Computed values

RPBE on r²SCAN geometries gives Co in an interstitial position in NbSi$_{2}$ (space group P6$_{2}$22) (remark: not checked against measurements) a solution energy of Co relative to bulk Co of 1.02 eV.
DD-PBE0 on r²SCAN geometries predicts that Mn_i in amorphous HfSiO$_{4}$ (charge 0, mean over cells' lowest sites) (remark: not checked against measurements; a learned potential made the glass) has a dissolution energy with respect to a free Mn atom of -1.72 eV.
r²SCAN+rVV10 on rescaled r²SCAN geometries predicts that the bound Br–vacancy pair, with the vacancy on the Rh site, in AlRh (space group Pm$\bar{3}$m) (Br next to 8 Al and 6 Rh, including the vacancy's formation, Br taken from Br2 gas, removed Rh referred to the pure element) (remark: not checked against measurements) has a solution energy without ZPE correction of 6.03 eV and a dissolution energy with r2SCAN zero-point correction of 6.04 eV.
PBEsol on r²SCAN geometries predicts that Pt substituting for Al in AlTa$_{2}$C (space group P6$_{3}$/mmc) (remark: not checked against measurements) has a defect formation energy of dissolved Pt, chemical potentials fixed by bulk Pt and bulk Al of -0.25 eV.
r²SCAN+rVV10 on rescaled r²SCAN geometries gives S trapped at a vacancy of Co in CoSi (space group P213) (S next to 3 Co and 5 Si, including the vacancy's formation, S taken from S2 gas, removed Co referred to the pure element) (remark: not checked against measurements) a solution energy without ZPE correction of 4.34 eV and a dissolution energy with r2SCAN zero-point correction of 4.38 eV.
RPBE on r²SCAN geometries predicts that Nb on Al's site in PtAl2 (space group Fm-3m) (rich limits set by the pure elements or spontaneous vacancies, ignoring other compounds) (remark: not checked against measurements) has a heat of solution of bulk niobium at the Pt-rich limit of 0.08 eV and a heat of solution of bulk niobium at the Al-rich limit of 1.40 eV.
RPBE on r²SCAN geometries predicts that Cd on Rh's site in RhSi (space group Pnma) (remark: not checked against measurements) has a defect formation energy of dissolved Cd, chemical potentials fixed by bulk Cd and bulk Rh of 2.80 eV.
r2SCAN predicts that Pd substituting for N in Ti$_{2}$N (space group P4$_{2}$/mnm) (rich limits set by the pure elements or spontaneous vacancies, ignoring other compounds) (remark: not checked against measurements) has a heat of solution of bulk palladium at the Ti-rich limit of 2.90 eV and a heat of solution of bulk palladium at the N-rich limit of 7.31 eV.